In₃Ni₂Y₂ (space group C2/m, No. 12) by r²SCAN → permittivity at 633 nm (ε1) -1.4, permittivity at 633 nm (ε2) 19
HfZn2Si (space group P4/mmm) by r²SCAN → permittivity at 633 nm (ε1) 7.9, permittivity at 633 nm (ε2) 20
Sc₈Y (space group I4/mmm, No. 139) by r²SCAN → permittivity at 633 nm (ε1) -2.2, permittivity at 633 nm (ε2) 11
Mn₅NiS₈ (space group F-43m, No. 216) by r²SCAN → permittivity at 633 nm (ε1) 6.3, permittivity at 633 nm (ε2) 6.8
GaIr₅Hf₂B₂ (space group P4/mbm, No. 127) by r²SCAN → permittivity at 633 nm (ε1) 12, permittivity at 633 nm (ε2) 13
Ga₄La₃Ge₄ (space group P2/m, No. 10) by r²SCAN → permittivity at 633 nm (ε1) 9.3, permittivity at 633 nm (ε2) 21
Cd₂Sm (space group P6/mmm, No. 191) by r²SCAN → permittivity at 633 nm (ε1) -6.0, permittivity at 633 nm (ε2) 12
AuCu₄Th (space group F-43m, No. 216) by r²SCAN → permittivity at 633 nm (ε1) 9.7, permittivity at 633 nm (ε2) 33